Relaxed structures from a DFT study of interstitial In near the interface of amorphous SiO2 on amorphous InGaZnO4 (model 2)

They can include metastable forms and reference structures, such as a clean host or a free molecule. Learned potentials proposed many of the starting structures, and made any amorphous part.

A periodic cell (Ga20In20O150Si35Zn20), relaxed in r2SCAN:
245
Lattice="11 0 0 0 11 0 0 0 26.7144" pbc="T T T"
In 8.288 5.706 0.058
O 1.3 7.029 0.052
In 0.001 9.053 0.101
O 6.944 1.371 0.167
O 3.522 9.081 0.198
Zn 8.952 1.095 0.261
O 7.213 3.882 0.534
Zn 10.62 3.433 0.608
O 6.665 6.88 0.728
O 6.846 9.457 0.937
O 9.746 10.528 1.017
Zn 5.901 0.114 1.105
Ga 2.525 10.544 1.157
Zn 2.732 7.613 1.329
O 9.818 7.787 1.318
Zn 2.267 2.61 1.713
O 3.984 6.243 1.736
O 9.462 2.358 1.789
Zn 10.959 6.287 1.786
O 1.444 9.174 1.846
O 4.202 0.053 1.86
O 0.892 4.146 1.968
O 9.08 5.324 2.052
O 1.58 0.883 2.163
In 8.566 9.188 2.295
Zn 10.524 0.746 2.488
In 7.899 3.463 2.636
In 5.761 6.661 2.621
O 3.417 3.331 3.006
O 1.438 6.776 2.96
In 2.888 5.295 3.286
O 6.577 2.03 3.39
O 7.498 7.66 3.436
Ga 4.526 10.244 3.53
O 8.924 10.841 3.537
O 6.814 5.096 3.663
Ga 1.541 8.524 3.669
O 3.482 8.741 3.716
In 0.128 3.634 3.848
Ga 8.625 6.05 3.789
O 6.34 10.22 3.755
Zn 4.77 2.405 4.005
Zn 1.899 0.81 4.257
O 0.167 1.655 4.293
Ga 7.35 0.684 4.434
O 9.209 4.106 4.412
O 4.486 6.285 4.439
O 3.83 0.634 4.527
O 9.994 6.87 4.637
O 0.88 10.002 4.629
O 1.579 4.647 5.129
Zn 6.891 8.681 5.094
Zn 10.056 0.058 5.178
Ga 5.779 5.143 5.339
Ga 3.718 7.741 5.468
O 1.796 7.766 5.543
O 4.57 3.673 5.564
O 8.625 1.366 5.657
O 5.046 9.033 5.941
O 8.36 9.565 6.002
Ga 2.806 3.623 6.187
In 0.249 6.326 6.167
O 6.663 6.731 6.151
O 6.174 0.976 6.299
O 2.404 1.805 6.357
In 9.059 3.27 6.427
O 7.051 4.206 6.437
Ga 1.107 9.473 6.468
In 4.286 0.108 6.555
O 3.981 6.685 7.027
O 10.998 10.968 6.963
O 9.562 5.296 7.219
Zn 7.874 0.418 7.288
Ga 7.748 5.791 7.339
O 2.718 9.837 7.258
Ga 0.898 1.492 7.426
Zn 6.187 2.686 7.363
O 10.915 3.034 7.423
O 10.904 8.3 7.438
Zn 5.571 7.754 7.485
Ga 9.082 8.796 7.462
O 2.887 4.1 7.954
O 8.099 2.293 8.181
O 1.124 6.072 8.188
Ga 3.039 5.954 8.399
O 8.213 7.437 8.357
O 4.328 0.628 8.63
O 8.499 10.145 8.648
Zn 0.055 4.49 8.722
Zn 3.322 2.453 8.912
O 5.466 8.757 9.042
O 1.556 1.439 9.149
O 5.473 3.008 9.12
O 7.251 5.218 9.086
Ga 0.746 7.779 9.204
In 3.552 9.67 9.195
O 2.644 7.695 9.568
Zn 10.078 10.515 9.714
O 4.275 5.799 9.808
Ga 8.768 6.189 9.8
Ga 8.543 2.81 9.862
O 0.753 9.598 9.885
Ga 5.703 4.634 9.961
In 7.197 8.984 10.147
O 9.529 4.405 10.187
O 10.4 7.064 10.211
O 9.805 1.442 10.364
In 5.203 1.238 10.541
Ga 0.597 1.971 10.594
O 1.002 3.791 10.828
O 3.654 2.591 10.876
O 6.527 10.765 11.035
O 7.941 7.178 11.137
O 3.639 10.539 11.121
Ga 3.779 7.07 11.187
O 7.407 2.358 11.295
O 9.044 9.666 11.273
Ga 2.678 3.856 11.678
In 1.631 10.096 11.725
O 5.949 4.853 11.767
In 8.26 0.497 11.932
Zn 10.561 4.654 11.97
O 5.313 7.955 11.984
O 0.901 1.062 12.142
In 9.792 7.916 12.217
O 3.13 5.589 12.252
O 2.689 8.207 12.311
In 6.777 6.51 12.74
Zn 6.903 3.498 12.797
O 10.901 6.284 12.858
In 4.339 9.632 12.96
Zn 1.679 6.747 13.239
O 0.241 9.193 13.183
O 2.508 3.376 13.438
O 8.206 4.838 13.491
O 5.418 0.278 13.615
O 10.354 3.422 13.612
O 8.882 0.646 13.819
O 8.262 7.652 13.788
O 2.426 10.46 13.834
In 0.958 2.06 13.969
O 5.461 2.982 13.976
In 3.945 4.708 14.137
O 5.451 6.188 14.399
Si 1.083 9.803 14.44
Si 9.222 4.136 14.564
Si 5.324 1.493 14.673
O 0.145 0.031 15.032
O 2.459 6.315 15.045
Si 9.483 10.968 15.122
Si 8.19 8.112 15.334
O 3.878 1.503 15.414
O 8.272 3.092 15.364
O 4.064 8.284 15.434
O 9.047 9.458 15.427
Si 5.328 7.26 15.627
O 1.388 8.698 15.572
O 6.594 8.243 15.677
O 6.461 1.323 15.843
O 9.903 5.008 15.774
O 1.458 2.569 15.857
Si 2.592 7.67 15.922
O 3.788 4.015 16.23
Si 2.977 2.505 16.283
O 9.052 0.815 16.415
Si 7.867 1.909 16.381
O 8.738 7.154 16.493
O 5.055 6.301 16.91
Si 9.379 5.807 17.087
Si 4.587 4.837 17.431
O 2.645 7.597 17.534
O 3.06 2.072 17.817
O 7.824 2.401 17.923
O 5.863 3.997 17.854
O 8.264 5.004 17.936
O 10.515 6.212 18.165
O 0.665 0.869 18.484
Si 7.334 3.817 18.498
O 3.595 4.938 18.677
Si 1.918 1.854 18.914
Si 2.593 7.989 19.104
O 9.771 9.862 19.297
O 1.306 3.272 19.37
O 2.965 9.54 19.386
Si 10.794 0.099 19.622
Si 10.849 6.63 19.7
O 1.131 7.602 19.654
O 3.636 7.141 19.998
O 2.779 1.139 20.092
O 7.272 3.81 20.109
Si 3.778 5.549 20.174
O 9.903 1.19 20.45
O 9.702 7.507 20.451
Si 2.51 10.607 20.53
O 0.115 5.277 20.567
Si 9.257 9.048 20.648
O 0.913 10.47 20.631
Si 1.226 4.108 20.748
O 5.237 5.305 20.761
O 7.673 9.077 21.034
O 2.64 4.843 21.075
Si 6.452 4.441 21.36
Si 9.363 0.631 21.881
O 0.948 2.999 21.894
O 9.797 10.022 21.892
O 7.741 0.562 21.998
O 3.18 10.397 21.958
O 7.394 5.422 22.202
O 5.807 3.272 22.27
Si 7.228 10.022 22.307
O 5.643 9.856 22.41
O 10.013 1.568 23.022
Si 4.351 10.583 23.034
Si 0.439 2.314 23.256
O 4.79 1.1 23.354
O 9.645 4.991 23.441
O 8.787 7.385 23.37
Si 8.255 5.848 23.498
Si 5.258 2.614 23.62
O 7.856 9.723 23.782
O 1.365 1.228 24.054
O 3.914 3.346 24.217
O 0.466 3.489 24.355
O 0.942 6.019 24.387
Si 8.874 8.622 24.414
O 3.821 9.901 24.392
Si 10.77 4.914 24.57
O 6.413 2.752 24.763
O 7.503 5.575 24.872
O 3.193 7.343 24.933
O 10.323 9.1 24.868
Si 3.986 8.679 25.426
Si 2.064 6.333 25.512
O 5.577 8.375 25.482
Si 1.173 1.241 25.682
Si 3.446 3.477 25.755
O 8.158 8.11 25.809
O 2.768 4.919 25.989
O 10.194 4.933 26.11
O 10.738 1.775 26.21
O 2.338 2.34 26.291
O 1.521 10.786 26.289
Si 6.337 2.828 26.388
Si 6.74 8.248 26.57
O 4.735 3.102 26.701
